When Li3MnOF3 [P4/nmm] is calculated with r²SCAN+U, the largest atomic magnetic moment is 4.13 μB, the spontaneous magnetization is 0.00 T and the lowest energy among non-FM spin configurations, referenced to FM is -76 meV per magnetic atom.
We ran r2SCAN meta-GGA on SrRu2 [Fd-3m] and found that its largest atomic magnetic moment is 1.15 μB, its spontaneous magnetization is 0.45 T, its Fermi-level spin polarization magnitude is 13 % and its lowest energy among non-FM spin configurations, referenced to FM is 60.6 meV per magnetic atom.
We ran r2SCAN meta-GGA on Mg2Zr3S6 [C2/m] and found that its largest atomic magnetic moment is 0.19 μB, its spontaneous magnetization is 0.05 T, its Fermi-level spin polarization magnitude is 11 % and its lowest energy among non-FM spin configurations, referenced to FM is 11.2 meV per magnetic atom.
We ran r2SCAN meta-GGA on LaTcSiH [P4/nmm] (remark: the magnetic order is undecided) and found that its largest atomic magnetic moment is 0.81 μB, its spontaneous magnetization is 0.16 T, its Fermi-level spin polarization magnitude is 5 % and its lowest energy among non-FM spin configurations, referenced to FM is 1.7 meV per magnetic atom.
We ran r2SCAN meta-GGA on Y2CoRuGa [Imm2] and found that its largest atomic magnetic moment is 1.48 μB, its spontaneous magnetization is 0.18 T, its Fermi-level spin polarization magnitude is 5 % and its lowest energy among non-FM spin configurations, referenced to FM is 15 meV per magnetic atom.
We ran r2SCAN meta-GGA on Au2MnAl [Fm-3m] and found that its largest atomic magnetic moment is 4.10 μB, its spontaneous magnetization is 0.75 T, its Fermi-level spin polarization magnitude is 31 % and its lowest energy among non-FM spin configurations, referenced to FM is 5 meV per magnetic atom. In experiments on it, the saturation magnetisation is 0.406 T (low temperature, T to 0 K).
We ran r2SCAN meta-GGA on Yb3AlC [Pm-3m] (remark: the magnetic order is undecided) and found that its largest atomic magnetic moment is 0.44 μB, its spontaneous magnetization is 0.23 T, its Fermi-level spin polarization magnitude is 74 % and its lowest energy among non-FM spin configurations, referenced to FM is 1 meV per magnetic atom.
We ran r2SCAN meta-GGA on Mn2ThSe4 [I422] and found that its largest atomic magnetic moment is 4.11 μB, its spontaneous magnetization is 0.00 T and its lowest energy among non-FM spin configurations, referenced to FM is -175 meV per magnetic atom.
When Zr6FeSb2 [P-62m] is calculated with r2SCAN meta-GGA, the largest atomic magnetic moment is 2.03 μB, the spontaneous magnetization is 0.00 T, the Fermi-level spin polarization magnitude is 0.0 % and the lowest energy among non-FM spin configurations, referenced to FM is -5 meV per magnetic atom.
We ran r2SCAN meta-GGA on UScB4 [P6/mmm] and found that its largest atomic magnetic moment is 1.04 μB, its spontaneous magnetization is 0.23 T, its Fermi-level spin polarization magnitude is 32 % and its lowest energy among non-FM spin configurations, referenced to FM is 4 meV per magnetic atom.
We ran r2SCAN meta-GGA on Ba7Mg26P7 [P4/mmm] (remark: the magnetic order is undecided) and found that its largest atomic magnetic moment is 0.65 μB, its spontaneous magnetization is 0.03 T and its Fermi-level spin polarization magnitude is 26 %.
We ran r2SCAN meta-GGA on ZrSb [Cmcm] (remark: the magnetic order is undecided) and found that its largest atomic magnetic moment is 0.08 μB, its spontaneous magnetization is 0.03 T, its Fermi-level spin polarization magnitude is 28 % and its lowest energy among non-FM spin configurations, referenced to FM is 0.0 meV per magnetic atom.